Task: estimate the WC result for BeMg3TeS3 (Cm) (remark: doubtful: it includes the strain energy of another functional's geometry).
Answer: enthalpy of mixing ΔH_mix from the Cm end members BeMg3Te4 and BeMg3S4 71.87 meV atom⁻¹